1. N-terminated (10-11) surface of epsilon-phase TaN containing one Ru-on-Ta point defect at a depth of 0.6 Å: rev-vdW-DF2 Ru z-coordinate relative to the top atoms of the clean slab (positive towards vacuum) -0.73 Å, off-site displacement of Ru 0.22 Å, shortest Ru–N distance 2.04 Å, shortest Ru–Ta distance 2.75 Å, Bader charge of the ruthenium atom 0.36 e, maximum relaxation distance of any host atom 0.09 Å